1. RbCdMnBr5 [C2/c]: r2SCAN+U+rVV10 mean Bader basin volume (Rb) 28.9 Å³, mean Bader basin volume (Cd) 17.4 Å³, mean Bader basin volume (Mn) 15.2 Å³, mean Bader basin volume (Br) 40.1 Å³
2. Y8As4Se3 [C2/m]: r2SCAN+rVV10 mean Bader basin volume (Y) 18.6 Å³, mean Bader basin volume (As) 33.5 Å³, mean Bader basin volume (Se) 31.9 Å³